Relaxed structures from a DFT study of Sr on La's site in La2O3 (P-3m1)

They can include metastable forms and reference structures, such as a clean host or a free molecule. Learned potentials proposed many of the starting structures, and made any amorphous part.

A periodic cell (La47O72Sr, charge +1, net moment 2 μB), relaxed in HSE06:
120
Lattice="0 13.6321 0 11.8057 -6.816 0 0 -6.816 -12.254" pbc="T T T"
O 5.898 -10.217 -12.246
O 9.844 -10.196 -12.236
O 3.978 -6.81 -12.218
O 7.901 -6.843 -12.236
O 5.901 -3.381 -12.234
O 9.85 -3.4 -12.247
O 1.972 -3.313 -12.156
O 0.005 0.027 -12.248
O 3.937 0.026 -12.246
O 7.846 -0.027 -12.236
O 11.769 0.008 -12.218
O 1.971 3.345 -12.236
La 5.981 -8.051 -10.713
La 9.842 -7.94 -10.73
La 7.826 -4.585 -10.75
La 0.046 -4.432 -10.725
La 3.896 -4.432 -10.725
La 9.766 -1.234 -10.714
La 1.971 -1.106 -10.723
La 5.905 -1.125 -10.73
La 3.942 2.249 -10.717
La 7.921 2.231 -10.75
La 0 2.25 -10.717
La 1.971 5.625 -10.684
O 5.807 -5.746 -10.194
O 9.941 1.07 -10.195
O 7.904 -9.131 -10.07
O 1.971 -5.702 -10.133
O 9.816 -5.67 -10.076
O 7.843 -2.315 -10.07
O 5.931 1.146 -10.076
O 0 4.546 -10.091
O 3.941 4.545 -10.09
O 0.005 -2.224 -10.05
O 3.936 -2.224 -10.049
O 1.971 1.157 -10.038
O 5.933 -7.984 -8.314
O 9.833 -7.943 -8.285
O 7.803 -4.585 -8.329
O 0.017 -4.514 -8.327
O 3.925 -4.515 -8.326
O 11.79 -4.55 -8.27
O 9.814 -1.168 -8.315
O 1.971 -1.109 -8.262
O 5.915 -1.127 -8.284
O 7.944 2.231 -8.33
O 3.958 2.265 -8.269
O 1.971 5.67 -8.316
La 5.853 -5.717 -7.671
La 9.894 1.099 -7.671
La 1.971 7.956 -7.665
La 9.799 -5.679 -7.64
La 7.848 -2.303 -7.627
La 0.009 -2.241 -7.61
La 3.932 -2.242 -7.61
La 5.949 1.137 -7.64
La 1.97 1.157 -7.611
La -0.001 4.536 -7.629
La 3.942 4.535 -7.628
La 7.9 4.513 -7.627
O 11.796 0.024 -6.195
O 1.97 3.462 -6.174
O 3.952 6.839 -6.194
O 11.779 -6.851 -6.086
O 7.846 -6.82 -6.121
O 1.971 -3.424 -6.126
O 5.881 -3.407 -6.107
O 9.772 -3.417 -6.146
O 3.967 -0.037 -6.084
O 7.902 -0.003 -6.121
O 5.976 3.398 -6.145
O 9.866 3.409 -6.109
La 9.868 -7.944 -4.595
La 3.924 -4.548 -4.629
La 7.835 -4.539 -4.622
La 11.783 -4.544 -4.6
La 1.971 -1.089 -4.552
La 5.879 -1.129 -4.594
La 9.804 -1.131 -4.619
La 3.965 2.271 -4.6
La 7.912 2.278 -4.622
La 1.971 5.665 -4.625
La 5.943 5.684 -4.619
La 0.018 9.085 -4.63
O 9.801 -5.676 -3.96
O 11.794 -2.257 -3.998
O 5.946 1.14 -3.96
O 9.86 1.13 -3.954
O 1.971 1.173 -4.044
O 3.953 4.558 -3.998
O 1.971 7.932 -3.975
O 5.887 7.946 -3.954
O 3.902 -2.277 -3.913
O 7.845 -2.264 -3.943
O 7.903 4.552 -3.942
O 0.04 11.356 -3.913
O 7.843 -4.533 -2.162
O 11.72 -4.503 -2.187
O 9.828 -1.135 -2.179
O 4.027 2.313 -2.187
O 7.904 2.283 -2.162
O 1.971 5.658 -2.19
O 5.919 5.68 -2.179
O 0.013 9.068 -2.183
O 3.929 9.068 -2.182
O 5.866 -1.117 -2.136
O 9.881 5.7 -2.136
O 1.971 -1.105 -1.964
La 9.793 -5.635 -1.551
La 5.955 1.18 -1.551
Sr 1.971 1.282 -1.553
La 3.935 -2.354 -1.522
La 7.857 -2.255 -1.518
La 11.79 -2.264 -1.542
La 9.856 1.122 -1.517
La 3.957 4.551 -1.541
La 7.891 4.562 -1.518
La 1.971 7.92 -1.519
La 5.892 7.937 -1.517
La 0.007 11.278 -1.522

A periodic cell (La47O72Sr, net moment 1 μB), relaxed in HSE06:
120
Lattice="0 13.6321 0 11.8057 -6.816 0 0 -6.816 -12.254" pbc="T T T"
O 9.833 -3.403 -12.251
O 11.784 -0.003 -12.252
O 9.835 -10.203 -12.243
O 4.017 -6.894 -12.177
O 7.889 -6.822 -12.246
O 5.912 -3.403 -12.235
O 1.94 -3.297 -12.183
O 3.933 0.017 -12.25
O 7.853 -0.027 -12.247
O 1.967 3.379 -12.246
La 3.935 -4.542 -10.753
La 7.888 2.259 -10.755
La 5.899 -7.957 -10.742
La 9.819 -7.936 -10.733
La 7.858 -4.566 -10.734
La 0.03 -4.429 -10.735
La 9.771 -1.207 -10.723
La 1.974 -1.128 -10.735
La 5.893 -1.146 -10.739
La 3.949 2.247 -10.728
La 0.016 2.273 -10.733
La 2.053 5.652 -10.731
O 9.914 1.094 -10.178
O 7.877 -9.106 -10.087
O 11.793 -9.04 -10.054
O 1.945 -5.687 -10.139
O 5.901 -5.681 -10.079
O 9.841 -5.668 -10.076
O 3.934 -2.269 -10.075
O 7.855 -2.297 -10.069
O 1.974 1.149 -10.057
O 5.917 1.125 -10.082
O 3.951 4.508 -10.058
O 0.013 4.578 -10.124
O 5.907 -7.958 -8.295
O 9.819 -7.942 -8.289
O 7.86 -4.556 -8.285
O 0.004 -4.511 -8.323
O 3.923 -4.548 -8.329
O 9.825 -1.154 -8.322
O 1.966 -1.124 -8.274
O 5.909 -1.148 -8.302
O 7.912 2.243 -8.339
O 0.005 2.286 -8.295
O 3.951 2.254 -8.273
O 1.994 5.686 -8.326
La 5.884 -5.691 -7.65
La 9.866 1.12 -7.679
La 7.869 4.521 -7.655
La 0.021 4.555 -7.659
La 1.967 7.959 -7.67
La 11.797 -9.059 -7.62
La 9.838 -5.672 -7.639
La 3.93 -2.267 -7.64
La 7.864 -2.284 -7.626
La 1.977 1.147 -7.624
La 5.926 1.118 -7.645
La 3.943 4.53 -7.625
O 11.802 0.015 -6.183
O 1.968 3.468 -6.176
O 7.853 -6.821 -6.1
O 11.758 -6.835 -6.126
O 1.968 -3.434 -6.135
O 5.884 -3.412 -6.121
O 9.817 -3.397 -6.133
O 3.984 -0.032 -6.137
O 7.89 -0.009 -6.147
O 5.955 3.398 -6.144
O 9.832 3.388 -6.137
O 3.932 6.835 -6.146
La 9.832 -7.943 -4.612
La 3.916 -4.539 -4.615
La 7.842 -4.542 -4.63
La 11.799 -4.546 -4.59
La 9.823 -1.15 -4.621
La 1.95 -1.12 -4.575
La 5.882 -1.138 -4.614
La 3.96 2.269 -4.604
La 7.887 2.27 -4.618
La 11.803 2.251 -4.643
La 1.978 5.675 -4.628
La 5.922 5.69 -4.616
O 1.981 1.153 -4.072
O 9.806 -5.674 -3.965
O 7.859 -2.273 -3.964
O 5.925 1.125 -3.97
O 9.842 1.118 -3.964
O 0.002 4.549 -3.976
O 11.789 4.516 -3.972
O 3.947 4.555 -3.992
O 1.961 7.943 -3.968
O 5.886 7.955 -3.955
O 3.909 -2.26 -3.944
O 7.883 4.545 -3.943
O 7.845 -4.535 -2.178
O 11.743 -4.537 -2.17
O 5.892 -1.137 -2.176
O 9.83 -1.148 -2.179
O 11.801 2.244 -2.194
O 4.016 2.316 -2.194
O 7.88 2.269 -2.168
O 1.976 5.672 -2.193
O 5.905 5.684 -2.175
O 3.92 9.092 -2.175
O 1.905 -1.166 -2.128
O 9.864 5.7 -2.148
La 9.786 -5.637 -1.556
La 11.796 4.457 -1.558
La 3.909 -2.259 -1.516
La 7.853 -2.263 -1.522
La 5.907 1.138 -1.527
La 9.834 1.111 -1.522
Sr 2.022 1.191 -1.538
La 0.004 4.534 -1.534
La 3.942 4.544 -1.536
La 7.872 4.546 -1.52
La 1.969 7.933 -1.524
La 5.876 7.958 -1.518
O 0.006 6.843 -0.006
O 5.912 10.203 0

A periodic cell (La47O72Sr, charge -1), relaxed in HSE06:
120
Lattice="0 13.6321 0 11.8057 -6.816 0 0 -6.816 -12.254" pbc="T T T"
O 0.006 0.023 -12.253
O 3.933 0.023 -12.252
O 5.915 3.394 -12.252
O 9.828 -10.214 -12.236
O 4.035 -6.874 -12.196
O 7.892 -6.823 -12.248
O 5.917 -3.399 -12.235
O 1.97 -3.285 -12.199
O 11.711 -0.058 -12.196
O 7.854 -0.006 -12.249
O 1.97 3.386 -12.239
La 11.802 -11.351 -10.754
La 3.944 -4.535 -10.754
La 1.97 5.686 -10.756
La 9.825 -7.956 -10.735
La 5.879 -7.942 -10.742
La 7.882 -4.541 -10.735
La 1.97 -1.153 -10.737
La 5.921 -1.14 -10.735
La 9.866 -1.126 -10.742
La 0.011 2.262 -10.729
La 3.928 2.263 -10.73
La 7.863 2.275 -10.735
O 7.861 -9.092 -10.077
O 11.792 -9.081 -10.071
O 1.97 -5.668 -10.123
O 5.913 -5.667 -10.076
O 9.846 -5.684 -10.072
O 3.953 -2.265 -10.071
O 7.885 -2.276 -10.077
O 1.97 1.134 -10.056
O 5.899 1.132 -10.072
O 9.833 1.15 -10.076
O 0.016 4.528 -10.072
O 3.923 4.529 -10.072
O 9.82 -7.959 -8.297
O 5.889 -7.945 -8.294
O 0.003 -4.541 -8.316
O 3.937 -4.541 -8.316
O 7.879 -4.546 -8.292
O 1.97 -1.143 -8.282
O 5.926 -1.143 -8.298
O 9.857 -1.128 -8.294
O 0.007 2.265 -8.28
O 3.932 2.266 -8.28
O 7.866 2.269 -8.293
O 1.97 5.705 -8.322
La 1.97 7.968 -7.66
La 11.798 -9.08 -7.642
La 5.903 -5.673 -7.65
La 9.848 -5.69 -7.637
La 3.947 -2.264 -7.642
La 7.894 -2.275 -7.649
La 1.97 1.127 -7.623
La 5.898 1.126 -7.637
La 9.842 1.143 -7.65
La 0.021 4.542 -7.643
La 3.918 4.542 -7.643
La 7.851 4.541 -7.649
O 11.76 -6.848 -6.164
O 3.986 -0.032 -6.163
O 1.97 3.476 -6.169
O 7.857 -6.822 -6.123
O 1.971 -3.434 -6.131
O 5.91 -3.42 -6.129
O 9.831 -3.399 -6.128
O 7.888 -0.005 -6.123
O 5.914 3.416 -6.128
O 9.835 3.396 -6.13
O 0.013 6.839 -6.127
O 3.927 6.839 -6.127
La 9.833 -7.958 -4.621
La 3.936 -4.545 -4.613
La 7.87 -4.547 -4.612
La 11.803 -4.538 -4.59
La 1.97 -1.139 -4.59
La 5.913 -1.142 -4.62
La 9.84 -1.134 -4.613
La 3.943 2.277 -4.59
La 7.875 2.269 -4.612
La 1.97 5.696 -4.622
La 5.905 5.681 -4.612
La 0.004 9.086 -4.614
O 1.97 1.139 -4.089
O 9.833 -5.69 -3.974
O 3.949 -2.273 -3.972
O 7.881 -2.278 -3.958
O 5.913 1.125 -3.973
O 9.841 1.136 -3.955
O 7.865 4.538 -3.958
O 11.796 4.543 -3.973
O 0.007 4.559 -3.973
O 3.933 4.557 -3.973
O 1.97 7.964 -3.951
O 5.905 7.951 -3.954
O 7.875 -4.547 -2.172
O 11.751 -4.509 -2.187
O 1.97 -1.2 -2.187
O 5.915 -1.141 -2.184
O 9.842 -1.136 -2.172
O 3.995 2.306 -2.187
O 7.87 2.269 -2.172
O 1.97 5.691 -2.187
O 5.903 5.679 -2.172
O 9.831 5.676 -2.185
O 0 9.092 -2.175
O 3.94 9.092 -2.174
La 9.852 -5.683 -1.525
La 3.934 -2.262 -1.525
La 7.877 -2.275 -1.517
Sr 1.97 1.137 -1.517
La 5.893 1.132 -1.525
La 9.843 1.138 -1.514
La 0.013 4.54 -1.525
La 3.926 4.538 -1.525
La 7.869 4.541 -1.517
La 1.97 7.958 -1.515
La 5.903 7.953 -1.513
La 0.005 11.369 -1.526
O 9.831 3.393 0
